Computed values

According to r2SCAN+D3(BJ), vanadium(IV) selenide [No. 160] (at 2 GPa) has a change in volume of -4.501 %.

At the r²SCAN level, zirconium disulphide [No. 61] shows a lowest optical phonon at the zone centre (negative if imaginary) of 64.98 cm⁻¹.

According to r²SCAN, NSiTi$_{2}$ [No. 160] has a density of states within about 0.2 eV of the Fermi level of 0.289 states/eV per atom, a mean Fermi velocity of 5.824 10⁵ m/s, a Drude plasma energy (mean over directions) of 4.812 eV, a Drude plasma energy (in the basal plane) of 5.728 eV, a Drude plasma energy (along c) of 1.963 eV and a resistivity times mean free path, ρλ (mean over directions) of 14.21 10⁻¹⁶ Ω m².

At the HISS level, ordered Ge$_{0.6875}$Sn$_{0.3125}$ [No. 156] shows a calculated band gap of 0.00 eV.

According to MACE-MPA-0+D3(BJ) (machine-learned potential), AsBa$_{2}$PS$_{6}$ [No. 146] (remark: doubtful) has a formation energy of -1.14 eV per atom.

At the r²SCAN level, wurtzite BeO [P63mc] (-1% uniaxial strain along [1-100]) shows a lowest optical phonon at the zone centre (negative if imaginary) of 337.5 cm⁻¹, a mean electronic relative permittivity of 2.947 and a long-wavelength refractive index (mean over directions) of 1.717. Measurements on unstrained BeO (P63mc) find an electronic permittivity of 3 (optical dielectric constant). Measurements on unstrained BeO (hexagonal, P63mc) find a refractive index of 1.719 (293 K).

At the GGA-PBEsol level, BiGaO$_{3}$ [No. 8] shows a static dielectric constant of 48.5.

At the MACE-MPA-0 (machine-learned potential) level, MoVZr$_{2}$ [No. 225] (remark: not the ground state) shows a longitudinal speed of sound in a polycrystal of 4.598 km/s, a transverse speed of sound in a polycrystal of 1.740 km/s and an elastic Debye temperature of 221.6 K.

According to LDA, Ba$_{2}$O$_{6}$ScTi [No. 225] has a formation energy of -3.37 eV per atom.

According to PBEsol+DMFT, ordered Zr$_{0.5}$Ti$_{0.5}$F$_{2}$ [No. 6] has a largest lasting moment of a d shell in the paramagnet of 0.000 μB and a largest instantaneous moment of a d shell of 1.419 μB.

At the r²SCAN level, AgBr$_{6}$Fr$_{2}$Lu [No. 225] shows a lattice constant a of 11.22 Å, a density of 5.682 g/cm³, a mean distance to the nearest neighbour of 2.999 Å, a shortest distance from Ag to its first shell of neighbours of 2.869 Å and a longest distance from Ag to its first shell of neighbours of 2.869 Å.

At the PET-OMat-S (machine-learned potential) level, ordered Sn$_{0.25}$Si$_{0.75}$ [No. 164] (at 1.5 GPa) shows a mean lattice thermal conductivity at 300 K of 37.53 W/(m K), a lattice thermal conductivity across the c axis at 300 K of 42.28 W/(m K), a lattice thermal conductivity along the c axis at 300 K of 28.01 W/(m K) and a mean lattice thermal conductivity at 300 K with a single isotope of each element of 40.92 W/(m K).